Q: What does r2SCAN meta-GGA give for orthorhombic EuLu2O4 (europium lutetium oxide) (Pnma)?
A: The density is 9.76 g/cm³, the energy above competing phases is -1 meV/atom and the cohesive energy is 6.80 eV/atom.

Task: estimate the r²SCAN+rVV10 result for triclinic Cs3Zn4Sb5O18 (P-1).
Answer: volume 15.5 Å³ per atom

Q: What does r²SCANh give for LiVSi2O6 pyroxene?
A: The largest atomic moment is 1.50 μB, the magnetisation is 0.00 T and the lead of parallel spins over the best other order is -17 meV per magnetic atom.

Task: estimate the r2SCAN meta-GGA result for Ta2CH2 (P-3m1).
Answer: volume 9.1 Å³ per atom

Q: What does r2SCAN meta-GGA give for tetragonal BaBi2O2F4 (I4/mmm)?
A: The net moment is 0.00 μB per atom.

Q: What does r2SCAN meta-GGA give for monoclinic ZnCo2S4 (zinc cobalt sulfide) (C2/m)?
A: The density is 4.71 g/cm³, the energy above competing phases is 157 meV/atom and the cohesive energy is 3.72 eV/atom.

Q: What does r2SCAN meta-GGA give for orthorhombic Li8UP (lithium uranium phosphide) (Cmcm) (remark: the magnetic order is undecided)?
A: The largest atomic moment is 2.39 μB, the magnetisation is 0.17 T, the size of the spin polarisation at Fermi level is 22 % and the lead of parallel spins over the best other order is 4 meV per magnetic atom.

Task: estimate the r2SCAN meta-GGA result for Rh2As (Pnma).
Answer: volume 14.3 Å³ per atom